Al7Ga2P3As6 in Cm, -1.5% uniaxial strain along [100] / GGA-PBEsol / cell parameter a 6.760 Å / cell parameter along the b axis 11.95 Å / unit-cell edge length c 9.734 Å / ρ 3.677 g/cc / mean distance to the closest neighbouring atom 2.400 Å / distance from arsenic to the closest atom in its first coordination shell 2.425 Å